{"formula": "CoIn5La", "sg": "P4/mmm", "xc": "DFT-PBEsol", "density of states within about 0.2 eV of the Fermi level [states/eV per atom]": 0.405}
{"formula": "Ge4P4Ru", "sg": "P1", "xc": "DFT-r2SCAN", "volume [Å³ per atom]": 18}
{"formula": "FeCu4S4", "sg": "I-42m", "case": "+1% uniaxial strain along [001]", "xc": "DFT-PBEsol", "remark": "without LO-TO splitting", "highest zone-center phonon [cm⁻¹]": 373}
{"formula": "La2Co3Ge", "sg": "R-3m", "xc": "PET-OMat-S (machine-learned potential)", "elastic constant C44 [GPa]": 10.54, "Poisson's ratio (Hill average)": 0.377}
{"formula": "Cu2PdSn", "sg": "P4/mmm", "xc": "DFT-PBEsol", "density [g/cm³]": 10.10, "mean distance to the nearest neighbour [Å]": 2.732, "mean distance from Pd to its 12 nearest neighbours [Å]": 2.735, "mean distance from Cu to its 12 nearest neighbours [Å]": 2.735}
{"formula": "AlN4ScY2", "sg": "P2/m", "xc": "DFT-PBEsol", "mean distance from the Y site to its 6 nearest neighbours [Å]": 2.362}
{"formula": "MgO2Sr", "sg": "P4/nmm", "xc": "DFT-HSE06", "density [g/cm³]": 4.367, "mean distance to the nearest neighbour [Å]": 2.106, "lattice constant a [Å]": 3.817, "mean distance from the Sr site to its 14 nearest neighbours [Å]": 2.993}
{"formula": "KLaPbF6", "sg": "P3", "xc": "DFT-r2SCAN", "calculated smallest direct gap [eV]": 5.648}